MnFe3Ga (P21/m), (010) surface
functional: r²SCAN
E_vac − EF: 4.63 eV

Ti3NbTc4 (I4/mmm), (114) surface
functional: r²SCAN
E_vac − EF: 4.48 eV

orthorhombic WNiPt(110) slab (Imm2, orthorhombic), no spin
functional: r²SCAN
E_vac − EF: 5.22 eV

tetragonal ZrRuIr2(110) slab (P4/mmm, tetragonal)
functional: r²SCAN
E_vac − EF: 4.37 eV

hexagonal BaCuH(10-13) slab (P6_3/mmc, hexagonal)
functional: r²SCAN
E_vac − EF: 2.30 eV

tetragonal Ac3Cu4Si4(111) slab (P-4m2, tetragonal)
functional: r²SCAN
E_vac − EF: 3.29 eV

Mg2PdAu5Zn2Al2 (P-3m1), (01-14) surface
functional: r²SCAN
E_vac − EF: 4.50 eV

orthorhombic HoErFeB6(041) slab (Pbam, orthorhombic), no spin
functional: r2SCAN+rVV10
E_vac − EF: 3.87 eV